Crystal & Space group & Case & Method & Result & experiment \\
\hline
tetragonal MnRh$_5$Ni$_2$ & I4/mmm & - & PET-OMat-S (machine-learned potential) & softest optical mode frequency at q = 0 (negative if unstable) 112.8 cm-1 & - \\
monoclinic tin tetrafluoride (SnF$_4$) & C2/c & at 4 gigapascals & rVV10 & softest optical mode frequency at q = 0 (negative if unstable) 110.4 cm-1 & - \\
Cd4Be3S6Se & R3m & - & PET-MAD-S 1.6 (machine-learned potential) & softest optical mode frequency at q = 0 (negative if unstable) 23.85 cm-1 & - \\
hexagonal RbIn$_2$TlSe$_4$ & P$\bar{6}$m2 & - & PET-OMAD-S (machine-learned potential) & softest optical mode frequency at q = 0 (negative if unstable) 32.40 cm-1 & - \\
monoclinic C$_{10}$H$_6$O$_6$ & C2/c & at 6 gigapascals & HSE06+D3(BJ) & softest optical mode frequency at q = 0 (negative if unstable) 83.96 cm-1 & - \\
tetragonal BaCaPb & P4/nmm & - & N12 & softest optical mode frequency at q = 0 (negative if unstable) 49.07 cm-1 & - \\
tetragonal Nb$_5$Pt$_2$ & I4/mmm & - & GGA-PBEsol & softest optical mode frequency at q = 0 (negative if unstable) 61.63 cm-1 & - \\
Ti2VMo2 & R-3m & - & PET-OMAD-S (machine-learned potential) & softest optical mode frequency at q = 0 (negative if unstable) 169.8 cm-1 & - \\
cubic Hf$_3$InN & Pm$\bar{3}$m & - & PET-OMAD-S (machine-learned potential) & softest optical mode frequency at q = 0 (negative if unstable) 129.4 cm-1 & - \\
RbNaLiNiO2 & I-4m2 & - & r²SCAN & softest optical mode frequency at q = 0 (negative if unstable) -510.9 cm-1 & - \\
trigonal BaCaCu$_2$As$_2$ & P$\bar{3}$m1 & - & PET-OMAD-S (machine-learned potential) & softest optical mode frequency at q = 0 (negative if unstable) 78.09 cm-1 & - \\
RbAlS2 & C2/c & - & GGA-PBEsol & softest optical mode frequency at q = 0 (negative if unstable) 29.30 cm-1; E$_{onset}$ (α = 10 μm⁻¹) 4.331 eV; R(589 nm) 13.12 %; n(589 nm) 2.136; extinction coefficient κ (λ = 589 nm) 0.000; n(193 nm) 2.481 & - \\
rhombohedral barium borate (BaB$_2$O$_4$) & R3c & uniaxial ε_[0001] = +2%, ε$_⊥$ = 0 & GGA-PBEsol & softest optical mode frequency at q = 0 (negative if unstable) 47.12 cm-1; mean high-frequency relative permittivity 2.841; static refractive index n(0) averaged over directions 1.686; refractive index difference n$_e$ − n$_o$ -0.136 & unstrained BaB2O4 (R3c): refractive index = 1.67 (single crystal); unstrained BaB2O4 (β, R3c): size of the birefringence = 0.113 (single crystal, at 1014 nm) \\
dhcp aluminium & P6$_3$/mmc & +1.5% isotropic strain within the (0001) plane & EAM (force field) & softest optical mode frequency at q = 0 (negative if unstable) 81.87 cm-1 & - \\
Mn4Fe3Ni & I4/mmm & - & rVV10 & softest optical mode frequency at q = 0 (negative if unstable) 188.0 cm-1 & - \\
orthorhombic AuCuZn$_2$ & Pmmn & -2.4% isotropic strain within the (001) plane & PET-OMat-S (machine-learned potential) & softest optical mode frequency at q = 0 (negative if unstable) 43.67 cm-1 & - \\
rhombohedral Mg$_4$Pt$_2$PdAu & R$\bar{3}$m & - & PET-OMat-S (machine-learned potential) & softest optical mode frequency at q = 0 (negative if unstable) 61.88 cm-1 & - \\
cubic TaCoNiAl & F$\bar{4}$3m & - & HSE12s & softest optical mode frequency at q = 0 (negative if unstable) 69.16 cm-1 & - \\
hexagonal V$_3$Co & P6$_3$/mmc & - & PET-OMat-S (machine-learned potential) & softest optical mode frequency at q = 0 (negative if unstable) -119.0 cm-1 & - \\
orthorhombic Hf$_3$ZrO$_8$ & Amm2 & +1% isotropic strain within the (001) plane & GGA-PBEsol & softest optical mode frequency at q = 0 (negative if unstable) 55.18 cm-1; mean high-frequency relative permittivity 5.293; static refractive index n(0) averaged over directions 2.301 & - \\
TaNbAsSb & Cm & - & PET-MAD-S 1.6 (machine-learned potential) & softest optical mode frequency at q = 0 (negative if unstable) 88.61 cm-1 & - \\
trigonal Hg$_2$Zn$_2$SeTe$_3$ & P3m1 & - & PET-OMat-S (machine-learned potential) & softest optical mode frequency at q = 0 (negative if unstable) 20.97 cm-1 & - \\
cubic MgSrCaFeO$_6$ & F$\bar{4}$3m & - & PET-OMat-S (machine-learned potential) & softest optical mode frequency at q = 0 (negative if unstable) -237.4 cm-1 & - \\
trigonal PdAuAl$_2$ & P$\bar{3}$m1 & - & GGA-PBEsol & softest optical mode frequency at q = 0 (negative if unstable) 91.70 cm-1 & - \\